First-principles data

Y3InO6 (Pc)
functional: r2SCAN+D3(BJ)
remark: doubtful
hole mass (harmonic mean over directions): 2.449 m_e

ZrPt₂Se₂S₄, two-dimensional structure
functional: MS2
hole mass (harmonic mean over directions): 0.946 m_e

W₂S₃Te (Pmc2₁), two-dimensional structure, 2-layer-thick film
functional: vdW-DF-C09
hole mass (harmonic mean over directions): 1.690 m_e

KAgBr₂ (P3̄m1)
functional: PBE
hole mass (harmonic mean over directions): 1.114 m_e

gamma-GaSe, two-dimensional structure, 2-layer-thick film
functional: r2SCAN+D3(BJ)
hole mass (harmonic mean over directions): 2.904 m_e

GaAlS₃ (R3c)
functional: PBEsol
hole mass (harmonic mean over directions): 0.600 m_e
shear modulus (Hill average): 44.87 GPa
Young's modulus (Hill average): 117.0 GPa
elastic constant C11: 170.8 GPa
elastic constant C12: 77.11 GPa
elastic constant C13: 56.46 GPa

BiSbS₃ (C2/m)
functional: r2SCAN+D3(BJ)
hole mass (harmonic mean over directions): 0.297 m_e

MoSSe (C2/m), two-dimensional structure, 1 monolayer
functional: PBE+D3(BJ)
hole mass (harmonic mean over directions): 0.627 m_e

Zn₄SiGe₃N₈ (P1)
functional: PBE
hole mass (harmonic mean over directions): 1.171 m_e
shear modulus (Hill average): 77.52 GPa
Young's modulus (Hill average): 199.1 GPa
highest zone-centre vibration of the computed cell: 807.1 cm⁻¹
energy of mixing from ZnGeN2 and ZnSiN2 in the P21/c structure: 3.727 meV/atom
Poisson's ratio (Hill average): 0.284

KLi₄TaO₅ (P1̄)
functional: PBEsol
remark: doubtful
hole mass (harmonic mean over directions): 2.304 m_e

beta-PbO (Pbcm), two-dimensional structure, 2-layer-thick film
functional: PBE+D3(BJ)
remark: doubtful
hole mass (harmonic mean over directions): 1.754 m_e

InGaS₂ (P6₃mc), two-dimensional structure, 1 monolayer
functional: r2SCAN+D4
hole mass (harmonic mean over directions): 3.445 m_e

Ga4TeSeS2 (Cm), sheet, 2 layers
functional: rev-vdW-DF2
hole mass (harmonic mean over directions): 0.212 m_e

WMoO₆ (Pm)
functional: rev-vdW-DF2
remark: doubtful
hole mass (harmonic mean over directions): 1.772 m_e

Sb₂S₃ (R3̄m), two-dimensional structure, 3-layer-thick film
functional: PBE+D3(BJ)
hole mass (harmonic mean over directions): 1.913 m_e

Si₃H (P3̄m1), two-dimensional structure, 1 monolayer
functional: LDA
hole mass (harmonic mean over directions): 0.216 m_e